Calculated properties

| Formula | Symmetry | System | Method | Remark | Result |
|---|---|---|---|---|---|
| PdAg3 | - | (100) film, about 12 Å thick ({0001} on the underlying hexagonal axes), with Zn for the outermost Ag | r²SCAN | - | work function 4.58 eV |
| monoclinic Hg2Zn5S6Se | Cm, #8 | substitutional nitrogen on the sulfur site (site 1 of 6), 16.7% N doping | mBEEF | doubtful: the moment doesn't fit the electron count, so bands are partly filled on this k-mesh | net spin moment of the cell 0.641 μB; largest spin moment on one atom 0.201 μB |
| hexagonal Pd5AgSn3 | P63/mcm, #193 | - | r²SCAN | - | density of states within about 0.4 eV of the Fermi level 0.326 states/eV per atom |
| monoclinic Ti6C5F | C2/m, #12 | - | HSE | - | density of states within about 0.4 eV of the Fermi level 0.248 states/eV per atom |
| Heusler NbCo2Al | Fm-3m, #225 | substitutional iridium on the cobalt site, 1 in every 16 substituted | HSE | doubtful: it includes the strain energy of another functional's geometry | substitution energy -1.30 eV |
| Co6Pd | P-3m1 | - | r²SCAN | doubtful: it includes the strain energy of another functional's geometry | formation energy 0.05 eV per atom |
| cubic Ni7Sn | Fm-3m, #225 | substitutional manganese on the nickel site (next to 12 Ni), 1 in every 28 substituted | r²SCAN | doubtful | substitution energy -0.94 eV |
| orthorhombic ordered In0.5Ga0.25Al0.25N | Amm2, #38 | neutral vacancy on the nitrogen sublattice (next to 2 Ga and 2 In), 32-site supercell | HSE | - | calculated widest gap near the Fermi level 2.211 eV; calculated gap between filled and empty levels 0.000 eV |
| Sr2CuSi | R3m | neutral H interstitial, 28-atom cell, from the pure elements | OFR2 | doubtful: it includes the strain energy of another functional's geometry | formation energy -0.41 eV |
| VN | I41md | (110) surface, 4.7 Å film | GGA-PBEsol | - | surface energy 3.48 J/m² |
| Ca2PtAu | P21/m | - | GGA-PBEsol | - | bulk modulus 61 GPa |
| hexagonal Ti5In | P-62m, #189 | neutral antisite indium on the titanium sublattice (next to 2 In and 10 Ti), 36-site supercell | HSE | - | density of states within about 0.4 eV of the Fermi level 0.621 states/eV per atom |
| monoclinic In2Ga2Al3As7 | Cm, #8 | substitutional magnesium on the aluminum site (site 3 of 3), 1 in every 9 substituted | LDA | doubtful: it includes the strain energy of another functional's geometry | substitution energy 0.55 eV |
| hexagonal Y2IrGa3 (10-10) surface | P63/mmc, #194 | thickness t = 9.4 Å | r²SCAN | - | mean distance to the nearest neighbour 2.762 Å; distance between the film's outermost nuclei 8.155 Å; shortest distance between two atoms 2.609 Å |
| Ba6Au2Al | Fmmm | (100) surface, 5.7 Å film | r²SCAN | - | density of states within about 0.2 eV of the Fermi level 1.069 states/eV per atom |
| cubic SrIrSi | P213, #198 | substitutional arsenic on the silicon site, 1 in every 8 substituted | HISS | - | density of states within about 0.4 eV of the Fermi level 0.455 states/eV per atom |